Relaxed structures from a DFT study of interstitial H near the interface of amorphous La2O3 on amorphous HfO2

They can include metastable forms and reference structures, such as a clean host or a free molecule. Learned potentials proposed many of the starting structures, and made any amorphous part.

A periodic cell (HHf40La36O134, net moment 1 μB), relaxed in r2SCAN:
211
Lattice="11 0 0 0 11 0 0 0 24.8596" pbc="T T T"
La 1.98 9.176 0.082
La 1.197 4.689 0.321
O 4.385 6.175 0.273
Hf 9.672 7.106 0.337
O 8.267 2.183 0.394
O 0.589 7.36 0.846
La 7.595 10.543 0.922
O 0.701 10.804 0.905
La 4.362 1.963 1.097
O 0.323 2.999 1.525
La 7.566 4.383 1.469
O 8.878 8.495 1.465
O 5.899 8.576 1.584
O 9.536 5.587 1.685
O 2.89 8.546 2.071
O 5.997 0.61 2.276
O 3.689 3.822 2.366
La 4.01 6.029 2.826
La 0.745 0.811 2.977
O 6.356 5.738 3.052
O 3.232 0.846 3.151
La 4.546 9.8 3.231
La 0.757 7.995 3.292
O 9.471 0.152 3.417
La 7.681 7.727 3.435
O 8.146 3.504 3.553
La 10.592 4.287 3.685
O 1.556 5.91 3.769
La 7.554 1.256 4.008
La 3.439 2.796 4.535
O 9.726 7.848 4.486
O 6.594 9.431 4.522
O 1.083 10.028 4.496
O 0.958 2.597 4.567
O 4.254 4.966 5.04
O 3.858 8.242 5.021
O 5.748 2.277 5.267
La 6.576 4.537 5.291
La 9.865 10.094 5.692
O 7.312 6.684 5.832
O 10.016 4.394 5.883
O 8.463 0.93 6.197
La 2.647 10.51 6.234
La 2.586 6.434 6.308
La 9.599 6.58 6.645
O 0.662 7.683 6.562
La 5.661 8.256 6.561
O 2.816 1.973 6.773
La 0.467 2.673 6.935
O 5.082 10.494 7.146
O 0.555 10.922 7.209
La 6.556 1.267 7.42
O 1.671 4.596 7.669
O 9.119 8.848 7.676
O 6.432 3.604 7.885
O 4.328 5.922 7.867
O 3.04 8.801 7.857
La 3.913 3.555 8.242
La 0.645 8.902 8.556
O 9.612 5.957 8.969
O 5.889 8.154 9.126
O 0.408 2.491 9.383
La 4.346 10.043 9.402
O 4.512 1.446 9.532
La 7.659 4.819 9.543
O 7.416 0.264 9.551
La 8.026 8.979 9.686
La 0.63 5.04 9.931
La 4.025 6.669 9.976
O 1.74 7.151 10.014
O 2.061 10.398 10.048
La 9.716 0.988 10.222
O 2.899 4.125 10.37
O 10.223 9.567 10.474
O 8.699 3.124 10.556
La 2.143 1.535 10.684
O 5.85 4.176 11.131
La 6.252 1.866 11.271
O 3.917 8.626 11.577
O 7.959 5.817 11.79
La 1.331 8.841 11.792
O 8.431 1.081 12.244
O 0.138 1.476 12.222
O 3.871 1.712 12.339
O 10.864 7.013 12.333
O 7.542 9.439 12.259
O 4.441 5.932 12.367
O 0.938 4.592 12.475
La 3.198 3.972 12.771
La 9.588 3.289 12.898
Hf 6.391 5.166 12.861
La 8.756 7.615 12.997
O 2.059 10.792 13.201
O 7.185 3.287 13.33
Hf 4.262 7.731 13.332
O 6.02 0.755 13.579
O 2.261 7.457 13.593
Hf 7.936 10.802 13.594
O 6.275 7.211 13.652
Hf 3.911 0.382 13.938
Hf 0.778 6.106 13.873
O 9.899 9.933 13.976
Hf 0.386 0.582 14.073
O 4.471 9.476 14.396
O 5.241 4.383 14.507
O 9.786 1.711 14.596
O 7.906 5.786 14.732
O 1.421 2.312 14.903
O 10.687 4.534 14.894
O 4.165 2.021 15.024
H 2.384 2.195 15.003
Hf 6.306 2.426 14.961
O 2.364 5.058 14.984
O 10.323 7.239 14.961
O 7.705 9.03 15.327
O 4.496 7.106 15.465
O 7.591 0.774 15.615
Hf 6.639 7.159 15.723
O 2.797 10.944 15.873
O 8.125 3.36 16.036
Hf 9.766 8.922 15.985
O 0.01 10.862 16.043
Hf 4.13 5.033 16.092
Hf 9.313 5.392 16.112
O 5.224 0.073 16.445
Hf 4.014 9.196 16.39
Hf 1.174 3.962 16.495
Hf 9.391 1.392 16.581
O 5.617 2.83 16.898
O 3.092 3.452 16.894
O 8.573 7.178 16.922
O 0.346 5.804 17.016
O 2.282 8.455 17.082
Hf 6.906 10.281 17.061
Hf 3.841 1.519 17.198
O 5.925 5.581 17.181
O 5.834 8.502 17.163
O 10.711 2.796 17.274
O 8.927 10.413 17.407
Hf 1.439 10.393 17.525
O 3.276 6.12 17.626
O 10.914 8.701 17.638
Hf 7.21 3.549 17.897
O 8.768 4.884 18.045
O 1.882 1.364 18.076
O 8.162 1.785 18.245
O 3.555 10.351 18.224
Hf 1.379 6.991 18.266
O 1.437 4.279 18.836
Hf 4.841 6.269 18.926
O 6.249 10.359 18.967
O 8.472 8.472 19.143
O 4.618 1.694 19.173
Hf 8.868 6.497 19.215
Hf 0.517 2.465 19.282
Hf 9.958 9.905 19.282
O 1.075 9.945 19.507
O 6.845 6.519 19.635
O 10.822 7.026 19.689
O 10.261 0.873 19.808
O 4.453 4.584 19.806
O 7.033 3.33 19.877
O 2.624 6.696 20.026
O 4.792 7.961 20.05
Hf 4.459 10.789 19.963
Hf 6.728 8.676 20.148
O 9.88 3.303 20.317
Hf 8.445 1.741 20.474
Hf 2.4 4.672 20.684
Hf 5.258 2.845 20.809
O 8.314 10.57 20.764
O 1.702 2.592 20.884
O 3.156 9.679 21.193
O 9.056 5.862 21.279
O 10.332 9.125 21.286
O 0.632 5.181 21.419
O 5.702 9.948 21.411
Hf 1.204 9.95 21.478
O 4.117 1.08 21.674
O 6.68 1.651 21.709
Hf 3.619 7.67 21.817
O 7.553 7.93 21.8
Hf 10.841 7.017 21.927
O 3.691 3.54 21.975
Hf 10.108 4.027 22.254
O 6.104 4.248 22.289
O 1.539 8.143 22.439
O 9.087 2.158 22.452
O 2.987 5.863 22.5
Hf 7.351 5.944 22.5
Hf 8.563 9.538 22.544
O 1.1 0.45 22.712
O 5.377 6.697 22.686
Hf 2.475 2.033 22.816
Hf 4.994 10.723 23.134
O 0.631 3.129 23.375
O 8.395 4.387 23.408
O 9.694 8.034 23.367
Hf 7.239 2.567 23.532
Hf 4.478 4.799 23.566
O 10.646 5.726 23.629
O 4.111 8.823 23.647
O 6.69 9.431 23.841
O 9.072 10.72 23.985
O 3.367 0.584 24.149
O 6.051 0.979 24.247
O 3.074 3.407 24.352
O 7.411 6.614 24.46
La 10.477 1.419 24.573
Hf 5.677 7.747 24.65
O 5.841 3.651 24.755

A periodic cell (HHf40La36O134, charge -1), relaxed in r2SCAN:
211
Lattice="11 0 0 0 11 0 0 0 24.8596" pbc="T T T"
La 1.986 9.161 0.085
La 1.247 4.702 0.277
O 4.451 6.141 0.307
Hf 9.681 7.114 0.35
O 8.286 2.149 0.371
O 0.603 7.347 0.869
La 7.621 10.55 0.908
O 0.723 10.824 0.875
La 4.372 1.934 1.091
O 8.885 8.532 1.447
O 0.32 3.042 1.489
La 7.595 4.348 1.456
O 5.918 8.548 1.593
O 9.482 5.66 1.763
O 2.908 8.546 2.058
O 6.012 0.593 2.259
O 3.728 3.8 2.361
La 4.052 6.008 2.838
La 0.765 0.799 2.963
O 3.254 0.832 3.138
O 6.387 5.701 3.05
La 4.573 9.782 3.225
La 0.804 7.965 3.324
O 9.499 0.159 3.402
La 7.711 7.697 3.401
O 8.165 3.461 3.535
La 10.605 4.283 3.669
O 1.592 5.874 3.778
La 7.567 1.225 4.006
O 0.976 2.589 4.532
La 3.462 2.784 4.527
O 9.743 7.847 4.46
O 6.637 9.427 4.502
O 1.111 10.021 4.465
O 4.293 4.947 5.037
O 3.897 8.199 4.98
O 5.772 2.265 5.258
La 6.618 4.508 5.284
La 9.876 10.075 5.675
O 7.334 6.664 5.802
O 9.997 4.374 5.859
O 8.491 0.926 6.194
La 2.667 10.48 6.221
La 2.617 6.409 6.31
O 0.687 7.686 6.491
La 5.705 8.247 6.542
La 9.615 6.572 6.618
O 2.83 1.932 6.732
La 0.484 2.631 6.9
O 5.077 10.484 7.1
O 0.574 10.889 7.164
La 6.575 1.245 7.417
O 1.666 4.564 7.612
O 9.097 8.833 7.634
O 3.077 8.724 7.828
O 6.476 3.556 7.929
O 4.341 5.86 7.872
La 3.904 3.517 8.247
La 0.66 8.865 8.518
O 9.608 6.038 8.935
O 5.925 8.146 9.071
O 0.483 2.413 9.315
La 4.376 10.015 9.375
O 7.398 0.242 9.519
O 4.469 1.413 9.549
La 7.696 4.841 9.571
La 8.065 8.934 9.698
La 0.565 4.967 9.908
La 3.992 6.667 9.949
O 1.708 7.111 9.977
O 2.104 10.37 9.982
La 9.69 1.014 10.171
O 2.875 4.089 10.321
O 10.24 9.66 10.345
O 9.088 3.38 10.55
La 2.124 1.483 10.708
O 5.875 4.119 11.134
La 6.128 1.813 11.317
O 3.972 8.643 11.531
O 7.837 5.974 11.724
La 1.307 8.875 11.73
O 8.349 1.184 12.13
O 0.069 1.314 12.175
O 4.452 5.947 12.318
O 10.761 7.173 12.314
O 7.623 9.556 12.313
O 3.836 1.704 12.386
O 0.93 4.685 12.417
La 3.167 4.019 12.732
Hf 6.385 5.172 12.847
La 9.615 3.238 12.892
La 8.656 7.693 13.109
O 2.028 10.7 13.213
O 7.205 3.314 13.343
Hf 4.256 7.757 13.301
O 2.247 7.5 13.448
O 6.022 0.774 13.585
Hf 8.013 10.985 13.629
O 6.236 7.206 13.681
Hf 0.708 6.233 13.811
Hf 3.848 0.375 13.991
Hf 0.37 0.523 14.096
O 9.845 9.874 14.102
O 4.428 9.466 14.419
O 9.558 1.497 14.539
O 5.27 4.426 14.511
O 1.277 2.221 14.556
O 10.597 4.577 14.718
O 7.913 5.826 14.802
H 3.095 3.62 14.895
Hf 6.29 2.466 14.98
O 10.318 7.266 15.018
O 4.262 1.896 15.143
O 2.151 5.467 15.129
O 7.651 8.946 15.448
O 4.446 7.082 15.463
O 7.478 0.773 15.688
Hf 1.226 3.703 15.836
Hf 6.557 7.069 15.762
O 2.735 10.858 15.919
Hf 3.981 4.914 16.035
O 8.091 3.34 16.075
Hf 9.718 8.919 16.064
Hf 9.376 5.367 16.173
O 10.989 10.97 16.168
Hf 3.97 9.076 16.422
O 5.128 10.953 16.57
Hf 9.309 1.446 16.678
O 5.487 2.941 16.901
O 2.871 3.431 17.033
O 0.239 5.709 17.032
O 8.65 7.148 17.042
Hf 6.848 10.213 17.05
O 10.771 2.889 17.096
O 2.221 8.366 17.148
Hf 3.788 1.526 17.198
O 5.924 5.536 17.19
O 5.773 8.394 17.248
O 8.845 10.438 17.436
Hf 1.459 10.313 17.544
O 3.332 6.057 17.665
O 10.845 8.897 17.743
Hf 7.095 3.652 17.885
O 1.876 1.31 18.084
O 8.752 4.842 18.084
O 7.939 1.824 18.216
Hf 1.409 6.605 18.305
O 3.49 10.236 18.308
Hf 4.86 6.226 18.932
O 1.418 4.546 19.046
O 6.281 10.284 19.008
O 10.16 1.039 19.072
Hf 0.623 2.641 19.106
O 4.644 1.652 19.162
Hf 8.919 6.51 19.167
O 8.49 8.497 19.225
Hf 9.872 10 19.324
O 6.885 6.487 19.636
O 0.946 10.242 19.57
O 10.863 6.973 19.714
O 4.475 4.545 19.838
O 7.046 3.408 19.885
Hf 4.495 10.751 19.946
O 2.704 6.647 20.143
O 4.798 7.907 20.08
Hf 6.699 8.582 20.155
Hf 8.472 1.849 20.336
O 9.984 3.268 20.308
O 1.756 2.599 20.814
Hf 5.272 2.816 20.791
Hf 2.442 4.675 20.831
O 8.522 10.764 20.786
O 3.186 9.63 21.201
O 9.078 5.823 21.295
O 10.347 9.113 21.268
O 5.772 9.921 21.423
O 0.663 5.201 21.54
Hf 1.243 9.919 21.48
O 6.731 1.659 21.639
O 4.143 1.036 21.664
Hf 3.62 7.612 21.841
O 7.594 7.922 21.813
Hf 10.823 7.015 21.94
O 3.752 3.493 22.026
Hf 10.119 4.026 22.264
O 6.141 4.213 22.317
O 9.108 2.182 22.416
Hf 7.377 5.92 22.504
O 1.545 8.103 22.451
Hf 8.584 9.561 22.529
O 2.995 5.824 22.639
O 1.095 0.431 22.673
O 5.397 6.661 22.689
Hf 2.497 1.996 22.793
Hf 5.004 10.68 23.127
O 0.67 3.116 23.347
O 8.408 4.369 23.44
O 9.72 8.083 23.388
Hf 7.271 2.543 23.484
Hf 4.532 4.752 23.615
O 10.605 5.729 23.684
O 4.131 8.795 23.674
O 6.716 9.416 23.849
O 9.088 10.735 23.962
O 3.364 0.55 24.126
O 6.062 0.966 24.198
O 3.093 3.361 24.365
O 7.444 6.607 24.456
La 10.493 1.437 24.561
Hf 5.707 7.729 24.657
O 5.866 3.605 24.779

A periodic cell (HHf40La36O134, charge +1), relaxed in r2SCAN:
211
Lattice="11 0 0 0 11 0 0 0 24.8596" pbc="T T T"
La 1.98 9.164 0.09
O 4.428 6.177 0.279
O 8.281 2.184 0.366
La 1.231 4.699 0.351
Hf 9.68 7.124 0.351
O 0.598 7.36 0.865
La 7.614 10.558 0.928
O 0.725 10.831 0.87
La 4.359 1.956 1.106
O 8.874 8.528 1.447
O 0.318 3.024 1.505
La 7.58 4.377 1.472
O 5.911 8.592 1.571
O 9.511 5.633 1.718
O 2.903 8.555 2.058
O 6.008 0.618 2.26
O 3.684 3.829 2.344
La 4.034 6.032 2.84
La 0.75 0.804 2.969
O 6.371 5.731 3.044
O 3.244 0.854 3.118
La 4.56 9.804 3.228
La 0.796 7.981 3.333
O 9.476 0.156 3.381
La 7.697 7.723 3.42
O 8.154 3.49 3.544
La 10.59 4.289 3.686
O 1.573 5.883 3.764
La 7.562 1.247 4.008
O 0.958 2.592 4.543
La 3.442 2.796 4.522
O 9.736 7.855 4.466
O 6.609 9.436 4.508
O 1.103 10.041 4.487
O 4.274 4.954 5.03
O 3.877 8.202 4.976
O 5.752 2.269 5.257
La 6.596 4.522 5.291
La 9.875 10.091 5.685
O 7.327 6.677 5.812
O 10.005 4.384 5.876
O 8.493 0.936 6.194
La 2.658 10.501 6.238
La 2.608 6.419 6.3
O 0.683 7.69 6.501
La 5.675 8.243 6.54
La 9.609 6.581 6.62
O 2.816 1.95 6.743
La 0.468 2.648 6.906
O 5.078 10.481 7.117
O 0.564 10.906 7.203
La 6.569 1.245 7.405
O 1.669 4.584 7.636
O 9.124 8.844 7.653
O 3.078 8.74 7.839
O 6.453 3.575 7.884
O 4.35 5.883 7.856
La 3.926 3.532 8.216
La 0.667 8.865 8.527
O 9.604 6.012 8.947
O 5.921 8.134 9.101
O 0.44 2.455 9.342
La 4.385 10.014 9.381
O 7.407 0.222 9.523
O 4.511 1.422 9.514
La 7.67 4.827 9.521
La 8.065 8.92 9.678
La 0.618 5.008 9.872
La 4.015 6.66 9.945
O 1.733 7.127 9.993
O 2.101 10.373 10.001
La 9.713 0.961 10.145
O 2.906 4.09 10.326
O 10.254 9.599 10.41
O 8.843 3.204 10.508
La 2.146 1.507 10.639
O 5.857 4.135 11.114
La 6.214 1.818 11.254
O 3.94 8.619 11.561
O 7.907 5.88 11.752
La 1.335 8.879 11.751
O 8.408 1.115 12.141
O 0.131 1.37 12.194
O 3.87 1.654 12.333
O 4.436 5.92 12.332
O 10.824 7.094 12.313
O 7.636 9.503 12.321
O 0.952 4.639 12.385
La 3.191 3.942 12.711
La 9.603 3.231 12.805
Hf 6.381 5.155 12.817
La 8.7 7.644 13.049
O 2.054 10.707 13.233
O 7.212 3.297 13.31
Hf 4.256 7.716 13.307
O 6.055 0.768 13.574
O 2.25 7.482 13.558
Hf 8.037 10.925 13.616
O 6.256 7.195 13.656
Hf 0.759 6.162 13.764
Hf 3.889 0.374 13.947
Hf 0.429 0.593 14.096
O 9.894 9.88 14.133
O 4.463 9.454 14.403
O 9.607 1.535 14.526
O 5.248 4.366 14.476
O 1.369 2.263 14.649
O 10.601 4.548 14.687
O 7.903 5.808 14.79
Hf 6.321 2.446 14.922
O 2.425 5.032 14.858
O 10.323 7.215 14.987
O 4.243 1.968 15.056
O 7.668 8.968 15.423
O 4.487 7.066 15.474
O 7.513 0.768 15.665
Hf 6.589 7.107 15.73
Hf 1.152 3.763 15.92
O 2.77 10.865 15.908
O 8.12 3.337 16.043
Hf 9.723 8.875 16.027
Hf 4.145 4.87 16.114
Hf 9.378 5.411 16.111
O 0.053 0.046 16.21
Hf 4.022 9.09 16.377
O 5.184 10.995 16.494
Hf 9.312 1.434 16.598
O 2.923 3.378 16.846
O 5.504 2.972 16.864
O 0.392 5.642 16.872
O 8.665 7.165 17
Hf 3.863 1.493 17.127
O 2.29 8.322 17.125
Hf 6.891 10.24 17.055
O 10.796 2.813 17.173
O 5.951 5.55 17.184
O 5.804 8.437 17.224
H 1.211 1.59 17.251
O 8.899 10.459 17.421
Hf 1.478 10.181 17.512
O 3.348 6 17.625
O 10.871 8.839 17.687
Hf 7.154 3.639 17.864
O 1.795 1.338 17.992
O 8.799 4.868 18.04
O 8.007 1.829 18.2
Hf 1.424 6.585 18.291
O 3.489 10.321 18.257
Hf 4.853 6.251 18.946
O 1.406 4.547 19.012
O 6.271 10.335 18.982
O 4.598 1.686 19.121
Hf 8.893 6.507 19.189
O 8.482 8.498 19.175
O 10.163 1.041 19.341
Hf 0.456 2.741 19.276
Hf 9.865 9.999 19.329
O 0.957 10.219 19.502
O 6.862 6.502 19.625
O 10.859 6.948 19.646
O 4.463 4.563 19.831
O 7.026 3.386 19.857
Hf 4.482 10.784 19.94
O 2.725 6.656 20.068
O 4.801 7.949 20.053
Hf 6.707 8.633 20.146
O 9.879 3.385 20.322
Hf 8.426 1.827 20.396
O 1.708 2.619 20.82
Hf 5.254 2.84 20.789
Hf 2.451 4.71 20.83
O 8.433 10.692 20.77
O 3.16 9.65 21.128
O 10.347 9.118 21.234
O 9.069 5.875 21.294
O 5.731 9.942 21.404
O 0.649 5.206 21.508
Hf 1.233 9.943 21.451
O 4.12 1.061 21.636
O 6.694 1.657 21.653
Hf 3.638 7.665 21.831
O 7.579 7.941 21.791
Hf 10.829 7.028 21.937
O 3.722 3.507 22.013
Hf 10.109 4.064 22.317
O 6.12 4.235 22.293
O 9.092 2.199 22.401
O 1.55 8.132 22.414
Hf 7.355 5.947 22.5
O 3.003 5.861 22.57
Hf 8.569 9.56 22.551
O 1.092 0.445 22.656
O 5.39 6.696 22.672
Hf 2.482 2.017 22.815
Hf 5.01 10.725 23.12
O 0.653 3.129 23.366
O 8.391 4.398 23.438
O 9.728 8.092 23.376
Hf 7.252 2.565 23.509
Hf 4.513 4.777 23.613
O 4.122 8.834 23.636
O 10.616 5.746 23.664
O 6.713 9.443 23.824
O 9.072 10.756 23.964
O 3.366 0.592 24.109
O 6.058 0.99 24.214
O 3.08 3.399 24.361
O 7.428 6.638 24.443
La 10.487 1.434 24.577
Hf 5.696 7.76 24.648
O 5.856 3.637 24.763

A periodic cell (HHf40La36O134, charge -1), relaxed in r2SCAN:
211
Lattice="11 0 0 0 11 0 0 0 24.8596" pbc="T T T"
La 1.987 9.162 0.095
La 1.224 4.699 0.309
O 4.446 6.165 0.299
Hf 9.672 7.116 0.349
O 8.289 2.163 0.364
O 0.597 7.357 0.865
La 7.62 10.557 0.921
O 0.726 10.823 0.887
La 4.362 1.948 1.096
O 0.319 3.025 1.505
La 7.593 4.35 1.48
O 8.883 8.523 1.462
O 5.914 8.576 1.586
O 9.507 5.636 1.739
O 2.902 8.543 2.068
O 6.003 0.609 2.256
O 3.699 3.809 2.362
La 4.043 6.011 2.836
La 0.74 0.799 2.983
O 6.375 5.722 3.041
O 3.238 0.839 3.15
La 4.561 9.794 3.234
La 0.777 7.97 3.321
O 9.468 0.154 3.399
La 7.696 7.708 3.432
O 8.158 3.469 3.559
La 10.591 4.279 3.709
O 1.573 5.885 3.787
La 7.54 1.228 4.037
La 3.438 2.792 4.544
O 9.738 7.833 4.486
O 6.615 9.442 4.503
O 1.084 10.017 4.486
O 0.949 2.58 4.568
O 4.269 4.955 5.035
O 3.872 8.237 5.017
O 5.737 2.26 5.269
La 6.589 4.516 5.332
La 9.86 10.084 5.696
O 7.31 6.689 5.817
O 10.004 4.381 5.895
O 8.477 0.922 6.21
La 2.664 10.52 6.232
La 2.599 6.408 6.312
O 0.671 7.655 6.568
La 5.671 8.277 6.572
La 9.59 6.574 6.661
O 2.805 1.952 6.763
La 0.46 2.638 6.963
O 5.089 10.511 7.114
O 0.549 10.934 7.186
La 6.558 1.274 7.467
O 1.662 4.576 7.646
O 9.103 8.825 7.644
O 6.473 3.655 7.804
O 4.317 5.919 7.877
O 3.053 8.848 7.87
La 3.9 3.524 8.277
La 0.67 8.917 8.545
O 9.536 5.979 8.994
O 5.864 8.178 9.112
O 4.715 1.487 9.402
O 0.335 2.5 9.422
La 4.357 10.131 9.423
O 7.4 0.138 9.564
La 7.616 4.784 9.562
La 8.044 8.866 9.701
La 0.643 5.066 9.898
La 4.022 6.736 9.967
O 1.738 7.182 9.983
O 2.067 10.482 10.053
La 9.652 0.903 10.194
O 2.871 4.053 10.326
O 10.229 9.557 10.389
O 8.533 3.003 10.517
La 1.959 1.54 10.916
O 5.821 4.151 11.161
La 6.265 1.82 11.295
O 3.936 8.673 11.585
La 1.325 8.92 11.795
O 8.022 5.684 11.881
O 10.962 1.235 12.176
O 3.954 1.578 12.239
O 8.388 1.038 12.322
O 0.966 4.783 12.313
O 4.452 5.974 12.322
O 10.849 7.171 12.342
O 7.55 9.338 12.253
La 3.214 3.939 12.704
La 9.556 3.208 12.84
Hf 6.367 5.13 12.884
La 8.733 7.541 13.098
O 2.057 10.748 13.221
Hf 4.275 7.741 13.332
O 7.179 3.248 13.376
O 6.014 0.712 13.623
O 2.276 7.529 13.595
Hf 7.894 10.707 13.613
O 6.273 7.152 13.686
O 1.549 2.486 13.8
Hf 0.793 6.185 13.799
Hf 3.903 0.384 13.917
O 9.826 10.002 14.089
Hf 0.478 0.65 14.2
O 4.502 9.476 14.423
O 5.22 4.376 14.498
O 10.591 4.609 14.647
O 10.029 1.942 14.811
O 2.366 4.989 14.822
O 7.932 5.8 14.862
O 4.191 1.984 15.017
Hf 6.299 2.379 14.986
O 10.35 7.3 14.986
O 7.683 8.974 15.39
O 4.476 7.088 15.486
O 7.671 0.77 15.583
Hf 1.079 3.376 15.555
H 1.249 1.532 15.772
Hf 6.603 7.087 15.77
O 2.806 10.83 15.931
Hf 9.781 8.96 16.034
O 8.031 3.301 16.113
Hf 4.032 4.843 16.105
O 0.035 10.752 16.138
Hf 9.439 5.383 16.194
Hf 4.01 9.092 16.399
O 5.234 0.13 16.506
O 2.777 3.349 16.746
Hf 9.328 1.509 16.77
O 5.381 3.035 16.869
O 0.303 5.812 16.937
O 8.657 7.153 17.042
Hf 6.888 10.277 17.044
Hf 3.746 1.519 17.14
O 10.734 3.02 17.158
O 5.92 5.563 17.205
O 2.289 8.35 17.17
O 5.825 8.474 17.214
O 8.874 10.425 17.433
O 3.331 5.999 17.631
Hf 1.491 10.271 17.561
O 10.881 8.851 17.778
Hf 7.048 3.689 17.873
O 1.889 1.298 18.118
O 8.737 4.848 18.08
O 7.833 1.799 18.204
Hf 1.407 6.618 18.29
O 3.556 10.256 18.265
O 10.135 1.07 18.939
O 1.458 4.557 19.019
Hf 4.83 6.254 18.951
O 6.302 10.317 18.996
O 4.629 1.685 19.137
Hf 0.642 2.676 19.074
Hf 8.906 6.522 19.165
O 8.499 8.51 19.232
Hf 9.878 10.012 19.303
O 6.863 6.512 19.623
O 0.939 10.288 19.575
O 10.86 6.941 19.704
O 4.487 4.552 19.823
O 7.052 3.433 19.877
Hf 4.51 10.785 19.931
O 2.759 6.65 20.109
O 4.801 7.954 20.068
Hf 6.704 8.607 20.147
Hf 8.46 1.869 20.325
O 9.998 3.251 20.3
O 1.759 2.63 20.818
Hf 5.272 2.83 20.782
Hf 2.449 4.686 20.829
O 8.566 10.799 20.778
O 3.187 9.655 21.177
O 9.073 5.829 21.29
O 10.356 9.109 21.255
O 5.787 9.956 21.412
O 0.668 5.206 21.526
Hf 1.246 9.933 21.48
O 6.736 1.677 21.624
O 4.149 1.057 21.654
Hf 3.632 7.638 21.84
O 7.596 7.94 21.804
Hf 10.825 7.019 21.935
O 3.76 3.509 22.024
Hf 10.123 4.031 22.261
O 6.143 4.231 22.316
O 9.101 2.196 22.41
O 1.555 8.11 22.434
Hf 7.379 5.934 22.506
Hf 8.596 9.572 22.525
O 3.006 5.845 22.614
O 1.095 0.443 22.673
O 5.402 6.684 22.682
Hf 2.495 2.018 22.787
Hf 5.009 10.703 23.121
O 0.662 3.124 23.355
O 8.413 4.385 23.438
O 9.721 8.091 23.385
Hf 7.272 2.562 23.485
Hf 4.53 4.769 23.617
O 10.613 5.739 23.672
O 4.132 8.816 23.662
O 6.718 9.432 23.843
O 9.093 10.735 23.968
O 3.368 0.574 24.117
O 6.066 0.984 24.192
O 3.086 3.386 24.361
O 7.445 6.624 24.456
La 10.495 1.436 24.567
Hf 5.71 7.749 24.656
O 5.864 3.623 24.782
